DFT results

| formula | space group | system | theory | residual C vacancy count | residual Si vacancy count | number of displaced atoms remaining (interstitial, off-site or antisite) | number of same-species replacements | final PKA displacement [Å] |
|---|---|---|---|---|---|---|---|---|
| SiC | F-43m, cubic | C PKA, 184-atom simulation box at 0 K, one trajectory at recoil energy 35.7 eV, 4 bonded Si neighbours, knock-on along [-0.2 -1 -0.57] at 29° to the direction towards one of them, Si atom 1.6 Å forward along the recoil axis and 0.9 Å off it | r²SCAN molecular dynamics | 0.00 | 0.00 | 1 | 0.00 | 1.2 |